DFT results

Crystal; Space group; Case; Theory; Remark; Result
(11-20)-oriented C2 K2 Pt1 surface; P-3m1; 7.8 Å thick; DFT (r2SCAN); -; "average distance from each atom to its closest neighbor 2.031 Å; height difference between the highest and lowest nuclei in the film 5.056 Å; minimum interatomic distance 1.267 Å"
(0001)-oriented Al1 Cu4 surface; R-3m; 10.4 Å thick; DFT-PBE; -; "average distance from each atom to its closest neighbor 2.560 Å; height difference between the highest and lowest nuclei in the film 8.247 Å; minimum interatomic distance 2.553 Å"
(100)-oriented Pb4 Se5 Sn1 surface; I4/mmm; 4.4 Å thick; DFT-PBE; -; "average distance from each atom to its closest neighbor 2.840 Å; height difference between the highest and lowest nuclei in the film 2.097 Å; minimum interatomic distance 2.800 Å"
(110)-oriented N5 Sc3 Y2 surface; I4/mmm; 9.3 Å thick; DFT-PBEsol; -; "average distance from each atom to its closest neighbor 2.217 Å; height difference between the highest and lowest nuclei in the film 7.181 Å; minimum interatomic distance 2.141 Å"
(100)-oriented β-AgMgSb surface; -; 6.7 Å thick; DFT-PBE; -; "average distance from each atom to its closest neighbor 2.761 Å; height difference between the highest and lowest nuclei in the film 5.499 Å; minimum interatomic distance 2.692 Å"
(110)-oriented Nb1 Ru2 Ta1 surface; P4/mmm; 6.4 Å thick; DFT (r2SCAN); -; "average distance from each atom to its closest neighbor 2.655 Å; height difference between the highest and lowest nuclei in the film 4.470 Å; minimum interatomic distance 2.607 Å"
MgInAlO4; R3m; (11-20) surface, 4.9 Å film; DFT-PBEsol; -; "average distance from each atom to its closest neighbor 1.901 Å; height difference between the highest and lowest nuclei in the film 3.494 Å; minimum interatomic distance 1.781 Å"
(11-20)-oriented C4 Si3 Ti1 surface; P3m1; 6.3 Å thick; DFT-PBEsol; -; "average distance from each atom to its closest neighbor 1.836 Å; height difference between the highest and lowest nuclei in the film 5.062 Å; minimum interatomic distance 1.781 Å"
(11-20)-oriented Al2 As2 Ga1 Sb1 surface; P3m1; 6.3 Å thick; DFT-PBE; -; "average distance from each atom to its closest neighbor 2.513 Å; height difference between the highest and lowest nuclei in the film 5.009 Å; minimum interatomic distance 2.462 Å"
(110)-oriented Ga2 Li1 Ru1 surface; Fm-3m; 4.3 Å thick; DFT-PBE; -; "average distance from each atom to its closest neighbor 2.562 Å; height difference between the highest and lowest nuclei in the film 2.835 Å; minimum interatomic distance 2.488 Å"
(010)-oriented Au1 Cu1 Sn2 surface; Imm2; 5.3 Å thick; DFT-PBEsol; -; "average distance from each atom to its closest neighbor 2.639 Å; height difference between the highest and lowest nuclei in the film 4.716 Å; minimum interatomic distance 2.413 Å"
(11-20)-oriented As3 In5 P2 surface; R3m; 4.2 Å thick; DFT-PBEsol; -; "average distance from each atom to its closest neighbor 2.538 Å; height difference between the highest and lowest nuclei in the film 2.808 Å; minimum interatomic distance 2.482 Å"
Ta2N; P-3m1; (10-10) surface, 13.4 Å film; DFT-PBE; -; "average distance from each atom to its closest neighbor 2.145 Å; height difference between the highest and lowest nuclei in the film 12.05 Å; minimum interatomic distance 2.069 Å"
(11-20)-oriented Hf1 N2 Ti1 surface; P-6m2; 4.5 Å thick; DFT-PBEsol; -; "average distance from each atom to its closest neighbor 2.003 Å; height difference between the highest and lowest nuclei in the film 2.941 Å; minimum interatomic distance 1.918 Å"
(100)-oriented Mg4 O5 Zn1 surface; C2/m; 12.9 Å thick; DFT-PBEsol; -; "average distance from each atom to its closest neighbor 1.999 Å; height difference between the highest and lowest nuclei in the film 11.92 Å; minimum interatomic distance 1.866 Å"
(100)-oriented Co2 In1 Sb1 surface; P2_1; 14.8 Å thick; DFT-PBEsol; -; "average distance from each atom to its closest neighbor 2.498 Å; height difference between the highest and lowest nuclei in the film 14.79 Å; minimum interatomic distance 2.286 Å"
(11-20)-oriented As2 Ga1 In4 Sb3 surface; R3m; 4.4 Å thick; DFT-PBEsol; -; "average distance from each atom to its closest neighbor 2.640 Å; height difference between the highest and lowest nuclei in the film 3.149 Å; minimum interatomic distance 2.591 Å"
B2 IrAl; Pm-3m; (110) surface, 10.6 Å film; DFT-PBEsol; -; "average distance from each atom to its closest neighbor 2.544 Å; height difference between the highest and lowest nuclei in the film 8.735 Å; minimum interatomic distance 2.493 Å"
(001)-oriented rock salt tantalum(IV) carbide surface; Fm-3m; 6.7 Å thick; DFT-PBEsol; -; "average distance from each atom to its closest neighbor 2.152 Å; height difference between the highest and lowest nuclei in the film 4.616 Å; minimum interatomic distance 2.075 Å"
Cl1 P1 Pb1 Ta1; P3m1; 2D sheet, thickness of 3 layers; PBE+D3(BJ); -; "average distance from each atom to its closest neighbor 2.541 Å; height difference Δz between the highest and lowest atoms 24.97 Å; average spacing between adjacent layers 9.516 Å"
(11-20)-oriented Co2 Ni1 Pd1 surface; R-3m; 3.8 Å thick; DFT-PBEsol; -; "average distance from each atom to its closest neighbor 2.343 Å; height difference between the highest and lowest nuclei in the film 2.796 Å; minimum interatomic distance 2.178 Å"
(100)-oriented Ge1 O4 Si1 surface; C2/m; 13.1 Å thick; DFT-PBEsol; -; "average distance from each atom to its closest neighbor 1.789 Å; height difference between the highest and lowest nuclei in the film 11.89 Å; minimum interatomic distance 1.679 Å"
(11-20)-oriented Ga1 In1 N1 Sb1 surface; R3m; 7.8 Å thick; DFT-PBEsol; -; "average distance from each atom to its closest neighbor 2.139 Å; height difference between the highest and lowest nuclei in the film 7.245 Å; minimum interatomic distance 1.865 Å"
Sc3InN4; R-3m; (11-20) surface, 6.4 Å film; DFT-PBEsol; -; "average distance from each atom to its closest neighbor 2.084 Å; height difference between the highest and lowest nuclei in the film 4.809 Å; minimum interatomic distance 2.044 Å"
(100)-oriented Al2 Cu1 surface; C2/m; 6.7 Å thick; DFT-PBE; -; "average distance from each atom to its closest neighbor 2.648 Å; height difference between the highest and lowest nuclei in the film 4.745 Å; minimum interatomic distance 2.631 Å"
(110)-oriented zinc blende boron monophosphide surface; F-43m; 6.4 Å thick; DFT (r2SCAN); -; "average distance from each atom to its closest neighbor 1.910 Å; height difference between the highest and lowest nuclei in the film 5.081 Å; minimum interatomic distance 1.887 Å"
Cd1 Ni1 Te4 Ti1; R3m; 2D sheet, thickness of 2 layers; rev-vdW-DF2; -; "average distance from each atom to its closest neighbor 2.744 Å; height difference Δz between the highest and lowest atoms 24.57 Å; average spacing between adjacent layers 13.87 Å"
S10 Sn4 V1; C2/m; 2D sheet, thickness of 2 layers; PBE+D3(BJ); doubtful: the cells may differ in a second way, such as a distortion that only some of them made, so their differences needn't come from the stated change; "average distance from each atom to its closest neighbor 2.501 Å; height difference Δz between the highest and lowest atoms 8.906 Å; average spacing between adjacent layers 5.701 Å"
antifluorite Li2Se; Fm-3m; (111) surface, 17.2 Å film; DFT-PBEsol; -; "average distance from each atom to its closest neighbor 2.569 Å; height difference between the highest and lowest nuclei in the film 15.21 Å; minimum interatomic distance 2.529 Å"
(100)-oriented Ba1 O6 Sr1 Ti1 Zr1 surface; I-4; 5.7 Å thick; DFT-PBEsol; -; "average distance from each atom to its closest neighbor 2.016 Å; height difference between the highest and lowest nuclei in the film 4.819 Å; minimum interatomic distance 1.764 Å"
(10-11)-oriented rosiaite-type strontium metaantimonate surface; -; 14.0 Å thick; DFT-PBEsol; -; "average distance from each atom to its closest neighbor 2.041 Å; height difference between the highest and lowest nuclei in the film 12.69 Å; minimum interatomic distance 1.871 Å"
(110)-oriented Au2 Cu1 Sn1 surface; P4mm; 7.5 Å thick; DFT-PBEsol; -; "average distance from each atom to its closest neighbor 2.697 Å; height difference between the highest and lowest nuclei in the film 5.371 Å; minimum interatomic distance 2.653 Å"